compound & case & method & remark & result \\
\hline
a-InGaZnO$_{4}$ obtained at a quenching rate of 270 K ps⁻¹ & H atom (neighbours Ga at 1.52 Å (which has 3 O); nearest O at 2.46 and 2.69 Å) at an O vacancy holding two H (charge 0; as two H on metals; the missing O was bonded to 2 In and 1 Ga; nearest metals Ga at 1.8 Å, In at 2.3 Å, Zn at 2.8 Å, In at 2.9 Å and Zn at 3.5 Å) & LAK on r2SCAN geometries & such values missed their lab check, which had only other elements; a learned potential made the glass; includes a lasting rearrangement of the glass & quadrupolar coupling C_Q(²H) 0.090 MHz; asymmetry η$_{Q}$ of the quadrupole coupling tensor 0.06 \\
silanol-terminated SiO$_{2}$ (α-cristobalite, (101) face) with 4.9 single ≡Si–OH sites per nm² & C atom (in a molecule with no bond to the surface; bonded to 3 H and C; one of 6 alike) of intact adsorbed SiH2(NHtBu)2, surface concentration Γ = 0.61 nm⁻² & r2SCAN on r2SCAN+rVV10 geometries & - & Bader charge on C in the ground state -0.03 e; Bader charge on C in the core-hole state, including the charge of the hole -1.09 e; change in adsorbate Bader electron population from the ground state to the core-hole state (overestimates electron transfer) 0.05; full span of initial-state C 1s XPS shifts within the set of like atoms (highest − lowest) 0.16 eV \\
bare a-HfO$_{2}$ & reaction HfCl4 → HfCl3* + Cl* (dissociative adsorption), simulation box cross-sectional area: 1.19 nm2 & transition-state theory on rev-vdW-DF2//r2SCAN+rVV10 & r2SCAN+rVV10 missed its lab check on barriers; a lower path may exist; one patch of a glass that a learned potential made & decadic logarithm of the unimolecular rate constant (s⁻¹) for reaction of the adsorbed complex at 100 °C 6.0; decadic logarithm of the unimolecular rate constant (s⁻¹) for reaction of the adsorbed complex at 200 °C 7.4; decadic logarithm of the unimolecular rate constant (s⁻¹) for reaction of the adsorbed complex at 300 °C 8.3; decadic logarithm of the unimolecular rate constant (s⁻¹) for reaction of the adsorbed complex at 400 °C 8.9 \\
AlCl3 adsorbed on Si(100)-(2×1), with one Br on each dimer atom & coverage 0.85 per nm², intact & r2SCAN+rVV10 & - & adsorption-induced deformation energy of the surface 0.06 eV; adsorbate preparation energy 0.16 eV; adsorbate-slab interaction energy, excluding deformation energies -0.75 eV; dispersion component of the adsorption energy from the nonlocal correlation functional -0.27 eV; change in vibrational zero-point energy (ZPE) due to adsorption 0.01 eV; highest-frequency harmonic mode of the adsorbate 590 cm⁻¹ \\